{"compound": "bare silicon (100) with p(2×2) dimer buckling", "system": "recoil ejection of Si from the surface, kick 50° from the outward normal at a random open azimuth to the Si atom, which has 3 Si-Si bonds to the surface and is outermost, 1.18 nm² cell at 0 K, one trajectory after a recoil of 14.27 eV", "method": "r2SCAN molecular dynamics", "Si restoring force (t = 100.7 fs) [eV/Å]": 0.30}